According to vdW-DF-cx, ScHfN$_{2}$ [P6$_{3}$/mmc] (remark: doubtful: it includes the strain energy of another functional's geometry) has a relative total energy (P4/mmm phase taken as zero) of 84.85 meV atom⁻¹. According to r²SCAN, Sr$_{2}$SeTe [R3m] has a relative total energy (P4/mmm phase taken as zero) of 53.16 meV atom⁻¹. At the M06-SX level, TaRh [P2$_{1}$/m] (remark: doubtful: it includes the strain energy of another functional's geometry) shows a relative total energy (P4/mmm phase taken as zero) of -19.79 meV atom⁻¹. At the OFR2 level, Ta$_{3}$Ru [Fm$\bar{3}$m] (remark: doubtful: it includes the strain energy of another functional's geometry) shows a relative total energy (P4/mmm phase taken as zero) of 63.15 meV atom⁻¹. At the r²SCAN0 level, MgZnO$_{2}$ [R$\bar{3}$m] (remark: doubtful: it includes the strain energy of another functional's geometry) shows a relative total energy (P4/mmm phase taken as zero) of 0.68 meV atom⁻¹. At the WC level, RhPt [R$\bar{3}$m] (remark: doubtful: it includes the strain energy of another functional's geometry) shows a relative total energy (P4/mmm phase taken as zero) of 10.51 meV atom⁻¹. According to RPA@r²SCAN, TaPt [P4/nmm] has a relative total energy (P4/mmm phase taken as zero) of 8.25 meV atom⁻¹. At the rSCAN level, Sr$_{2}$SSe [R3m] (remark: doubtful: it includes the strain energy of another functional's geometry) shows a relative total energy (P4/mmm phase taken as zero) of 85.67 meV atom⁻¹. According to MS-PBEl, TiGa [Amm2] (remark: doubtful: it includes the strain energy of another functional's geometry) has a relative total energy (P4/mmm phase taken as zero) of 76.30 meV atom⁻¹. At the LDA level, Ni$_{2}$CuAl [I4/mmm] (remark: doubtful: it includes the strain energy of another functional's geometry) shows a relative total energy (P4/mmm phase taken as zero) of 10.21 meV atom⁻¹.